Crystal, Space group, System, Theory, Remark, Result
h-BN, P63/mmc, interstitial H next to interstitial H, DFT (r2SCAN), H_i–H_i(+2) is lower with its parts further apart, "pair binding energy (H_i• + H_i• → (H_i–H_i)••, positive = bound) -1.03 eV"
(001)-oriented Cu2Sn2Y surface, P4/nmm, "Y-terminated, with Sn beneath", DFT (r2SCAN), -, WF 3.11 eV
Cu2CdSiSe4, Pmn21, Dy on Cd's site, hybrid DFT (HSE06), further charges may be stable; 4f levels left out, transition level ε(+1/0) measured from the VBM 1.55 eV; transition level ε(+1/0) measured down from the CBM 0.02 eV
(100)-oriented quadruple perovskite Cu3O12Ru4Sr surface, -, "SrCu3O4-terminated, with 2 O beneath and, on the other side, terminated by 2 O, with 2 O and 4 Ru beneath", DFT (r2SCAN), -, mean surface excess energy per unit area 1.41 J/m²; tensile surface stress averaged over both faces and all in-plane directions 0.3 N/m
Li4P2S6, P-3m1, "point defect Cl_S, 6i Wyckoff site with reduced coordinates (0.23, 0.77, 0.24)", r2SCAN with HSE06 band edges, -, transition level ε(+1/0) measured from the VBM 1.78 eV; transition level ε(+1/0) measured down from the CBM 1.94 eV; transition level ε(0/-1) measured from the VBM 2.04 eV; transition level ε(0/-1) measured down from the CBM 1.68 eV
wurtzite AlN, P63mc, O_N-C_N complex, hybrid DFT (HSE06), -, "pair binding energy (EF at midgap, positive = bound) 0.64 eV; pair binding energy (EF at the CBM, positive = bound) -0.21 eV; pair binding energy (neutral defects, positive = bound) 4.26 eV"
AsPSiZn, I212121, point defect Nb_Si, DD-RSH-CAM, -, transition level ε(+1/0) measured from the VBM 0.52 eV; transition level ε(+1/0) measured down from the CBM 1.33 eV; transition level ε(0/-1) measured from the VBM 1.36 eV; transition level ε(0/-1) measured down from the CBM 0.49 eV
(100)-oriented Al6Co5Fe surface, Cmmm, "Al6Co5Fe-terminated, with Al6Co5Fe beneath", DFT (r2SCAN), -, outward displacement of the outermost Fe atoms relative to the slab centre 0.14 Å; outward displacement of the outermost Co atoms relative to the slab centre 0.00 Å; outward displacement of the outermost Al atoms relative to the slab centre 0.05 Å
(001)-oriented AsBBaF10 surface, Pnma, "terminated by a half-occupied layer of F, with 2 F, As, a half-occupied layer of F and 2 F beneath, from the bulk band edges", DFT (r2SCAN), -, electron affinity 3.48 eV
(100)-oriented Ag2GeTe3 surface, Cmc21, "AgTe-terminated, with GeTe beneath", r2SCAN+rVV10, -, outward displacement of the outermost Te atoms relative to the slab centre 0.06 Å; outward displacement of the outermost Ag atoms relative to the slab centre -0.74 Å
AsCaFMgO4, C2/c, "point defect Mn_Mg, under the most favorable growth conditions for the defect", r2SCAN with HSE06 band edges, -, "E_f(q = +2, EF = E_VBM) -4.65 eV; E_f(q = +1, EF = E_VBM) -2.81 eV; E_f(q = 0, EF = E_VBM) 0.30 eV"
(001)-oriented Ba3Bi2Se6 surface, C2/m, "Se-terminated, with Ba beneath, from the bulk band edges", r2SCAN+rVV10, -, electron affinity 4.06 eV
(013)-oriented Al2Ba3Sn2 surface, Immm, "Ba-terminated, with Al beneath", DFT (r2SCAN), -, mean tensile surface stress (τ11 + τ22)/2 0.4 N/m
Ca2FeO3Cl, P4/nmm, "(102) surface, ending in half a plane of Cl over O, Fe, Ca, O, O, Cl, Ca, Ca, half a plane of Cl and O, from the bulk band edges", r2SCAN+U, -, E_vac − E_VBM 5.96 eV
(001)-oriented Br4Cs2Zn surface, Pnma, "Cs-terminated, with 2 Br beneath, from the bulk band edges", hybrid DFT (HSE06), -, electron affinity 1.48 eV
orthorhombic MgN2Si, Pna21, "Mg–Si antisite pair, charge: 0", DFT (r2SCAN), -, formation energy of a close antisite pair 3.18 eV
NiAs-type BaO, P63/mmc, O vacancy, r2SCAN with HSE06 band edges, further charges may be stable, ZPL energy for hole capture by the +1 charge state 2.14 eV; structural relaxation energy after a defect of charge +1 captures a hole 0.62 eV; mean phonon energy of the q → q + 1 hole-capture transition with q = +1 37 meV; lower limit on the Huang–Rhys factor for hole capture by a center of charge +1 16.8; classical energy barrier for hole capture by multiphonon emission at charge +1 0.94 eV; photoluminescence peak energy for radiative recombination of a valence-band hole with the defect in charge state +1 1.52 eV
(010)-oriented AuCaMg2 surface, Cmcm, "Ca-terminated, with 2 Mg beneath", DFT (r2SCAN), -, surface energy σ 0.67 J/m²
MgZnTe (50% Mg), P63mc, random substitutional alloy, hybrid DFT (HSE06), -, calculated band gap in the presence of spin-orbit coupling 2.41 eV; calculated bowing constant of the band gap 0.73 eV
Ga5Lu3O12 garnet, -, point defect N_O, r2SCAN with HSE06 band edges, -, emission bandwidth at 300 K for electron capture by a center of charge 0 0.67 eV
(10-1)-oriented N6Sc5Ti surface, C2/m, "N6Sc5Ti-terminated, with N6Sc5Ti beneath", DFT (r2SCAN), -, outward displacement of the outermost N atoms relative to the slab centre -0.03 Å; outward displacement of the outermost Sc atoms relative to the slab centre -0.05 Å; outward displacement of the outermost Ti atoms relative to the slab centre -0.20 Å
BaPdTe, I41md, "interstitial H, in the growth that favours it most", r2SCAN+rVV10 with HSE06 band edges, -, defect formation enthalpy with the Fermi energy at midgap 0.60 eV
c-Zr3N4, I-43d, "S on N's site, in equilibrium with the phases into which the crystal would decompose", r2SCAN with HSE06 band edges, -, "E_f(q = +1, EF = E_VBM) 2.40 eV; E_f(q = 0, EF = E_VBM) 3.96 eV"
hausmannite (Mn3O4), -, "(001)-oriented surface, terminated by a half-occupied layer of Mn, with Mn2O4 beneath", r2SCAN+U, -, surface energy σ 0.92 J/m²